Crystal & Symmetry & Method & Mixing enthalpy with respect to P213 RhAl and P213 RhGa [meV per atom] \\
\hline
ordered RhAl0.125Ga0.875 & R3 & DFT (r2SCAN) & 0.206 \\